| Crystal | Symmetry | System | Method | Result |
|---|---|---|---|---|
| VMnNiSi | F-43m, no. 216 | pressure: 16 GPa | rev-vdW-DF2 | mean density of states in a window of roughly ±0.2 eV centred on EF 1.182 states/eV per atom; mean carrier speed at the Fermi energy 1.856 10⁵ m/s; electron spin polarization in an energy window around EF 10.72 %; largest on-site spin moment 0.407 Bohr magnetons |
| In5GaN6 | P31m, no. 157 | - | DFT (LDA) | length of lattice vector a 5.972 Å; lattice parameter c 5.576 Å; D_calc 7.017 g/cm³; nearest-neighbor distance averaged over all atoms 2.050 Å |
| InCuOTe | Pmm2, no. 25 | - | DFT-PBEsol | distance from Te to its farthest first-shell neighbor 2.800 Å |
| Fe5Co2PdNi2 | P4/mmm, no. 123 | pressure: 4 GPa | PET-OMat-S (machine-learned potential) | mean atomic volume 11.7 Å^3/atom |